Computed values

| formula | space group | system | method | computed band gap Eg [eV] |
|---|---|---|---|---|
| triclinic C₄₆H₂₆Br₆N₈O₁₂ | P1̄, no. 2 | under 2 GPa | HSE06+D3(BJ) | 2.17 |
| rhombohedral Cs₃MoO₃Br₃ | R3, no. 146 | - | r2SCAN meta-GGA | 2.98 |
| trigonal Ta₃Mn₈Mg | P3m1, no. 156 | - | r2SCAN meta-GGA | 0.00 |
| rhombohedral In₂Al₃AsP₄ | R3m, no. 160 | under biaxial strain of +1.6% in the (0001) plane, other dimensions fixed | WC | 0.94 |